Simulation summary

Within r²SCAN, yttrium-site scandium (Sc_Y) (16-fold site) in Y3Ru3Ga8 (#12) (1 of 6 replaced) is found to have a lattice constant a of 13.15 Å, a lattice constant b of 9.605 Å, a lattice constant c of 4.163 Å, a mean distance from the doped site to its 16 nearest neighbours of 3.212 Å and a change in volume per atom of -0.950 %.
Within SevenNet-l3i5 (machine-learned potential), Sn5Ge2Si5 (#6) is found to have a formation energy of 0.13 eV/atom.
FeIr2Ni (#119) was studied in SevenNet-l3i5 (machine-learned potential), where its shear modulus (Hill average) equals 82.46 GPa, its Young's modulus (Hill average) equals 226.9 GPa, its elastic constant C11 equals 326.1 GPa, its elastic constant C12 equals 290.3 GPa, its elastic constant C13 equals 260.5 GPa and its elastic constant C33 equals 507.1 GPa.
As measured, HfB2 (P6/mmm) has a work function of 3.83 eV. The (10-11) surface of AlB2-type HfB2 (P6/mmm) (14.9 Å film) was studied in PBEsol, where its work function equals 4.36 eV.
Antimony-site gallium (Ga_Sb) (next to 3 Ni, 1 Rh and 6 Ti) in Ti2RhNiSb2 (#160) (1 of 8 replaced) was studied in HISS, where its density of states within about 0.4 eV of the Fermi level equals 0.322 states/eV per atom.
Within vdW-DF3-opt1, a (010) slab of Ba2PtAs2 (#12) (t_film = 6.4 Å) (remark: doubtful: it includes the strain energy of another functional's geometry) is found to have a surface energy of 0.87 J/m2.
La3Pt4 (R-3) was studied in AM05, where its density of states within about 0.4 eV of the Fermi level equals 0.500 states/eV per atom.
Within r²SCAN, a neutral oxygen monovacancy (v_O) (site 2 of 5) in TaVO5 (#26) (supercell of 28 atoms) is found to have a mean outward shift of the defect site's first shell of neighbours of 0.103 Å and a largest shift of a host atom of 0.518 Å.
A (010) slab of ordered Zr0.6Ti0.4N (#71) (t_film = 8.9 Å) was studied in PBEsol, where its surface energy equals 1.53 J/m2.
Ca substituting for Mo in BaMoO4 (C2/c) (1 in 4) was studied in PBEsol+SOC, where its net spin moment of the cell equals 3.998 μB, its largest spin moment on one atom equals 0.719 μB and its largest orbital moment on one atom, in size equals 0.004 μB.
Na replacing Sc in B1 scandium monoselenide (site fraction 1/16) was studied in HSE06, where its density of states within about 0.4 eV of the Fermi level equals 0.433 states/eV per atom.
Within r2SCAN+SOC, a neutral magnesium monovacancy (V_Mg) in Mg2Sc2Au2AgZn (#115) (supercell of 32 atoms) is found to have a density of states within about 0.4 eV of the Fermi level of 0.515 states/eV per atom.
Within r²SCAN, sulfur-site phosphorus (P_S) (site 1 of 2) in ordered ScSe0.25S0.75 (#65) (1 of 12 replaced) is found to have a lattice constant a of 7.501 Å, a lattice constant b of 10.57 Å, a lattice constant c of 3.724 Å, a mean distance from the doped site to its 6 nearest neighbours of 2.528 Å and a change in volume per atom of 0.473 %.
Within LDA, Be substituting for Bi (6-fold site) in BiNbO4 (P-1) (1 in 4) (remark: doubtful: the moment doesn't fit the electron count, so bands are partly filled on this k-mesh) is found to have a net spin moment of the cell of 0.753 μB and a largest spin moment on one atom of 0.106 μB.
A neutral O vacancy (site 3 of 6) in LiH3Se2O6 (Pc) (48-atom cell, from the pure elements) was studied in r²SCAN, where its formation energy equals 2.19 eV.
Within r2SCAN+rVV10, a neutral oxygen monovacancy (V_O) in CdCoC2O6 (#148) (supercell of 40 atoms) is found to have a net spin moment of the cell of 12 μB and a largest spin moment on one atom of 2.658 μB.
Within PBEsol, oxygen-site fluorine (F_O) (4-fold site) in Rb2Li2ThO4 (#12) (1 of 16 replaced) is found to have a substitution energy of 0.83 eV.
Within vdW-DF3-opt2, a (100) film of SrTeO4 (film thickness ~8 Å) is found to have an ionization energy of 6.74 eV.
Zinc-site mercury (Hg_Zn) in ordered Cd0.5Zn0.5Te (#115) (1 of 8 replaced) was studied in r2SCAN+rVV10, where its substitution energy equals 0.74 eV.
Within optB86b-vdW, a neutral vanadium-on-iridium antisite defect (site 1 of 2) in VCrIr6 (#187) (supercell of 24 atoms) is found to have a density of states within about 0.4 eV of the Fermi level of 0.745 states/eV per atom.
Within r²SCAN, CrTiZrN3 (#107) is found to have a density of states within about 0.2 eV of the Fermi level of 0.364 states/eV per atom, a spin polarisation near the Fermi level of 4.85 % and a largest spin moment on one atom of 2.604 μB.
Within MS-B86bl, hafnium-site niobium (Nb_Hf) in full-Heusler HfNi2Sn (#225) (1 of 8 replaced) (remark: doubtful: it includes the strain energy of another functional's geometry) is found to have a substitution energy of 1.06 eV.
layered hexagonal MgMoN2 was studied in r²SCAN, where its formation energy equals -1.07 eV/atom.
Zn2SnTe4 (Fmm2) was studied in r²SCAN, where its lattice constant a equals 8.653 Å, its lattice constant b equals 8.657 Å, its lattice constant c equals 12.12 Å, its density equals 5.559 g/cm³, its mean distance to the nearest neighbour equals 2.676 Å and its mean distance from Sn to its 4 nearest neighbours equals 2.785 Å.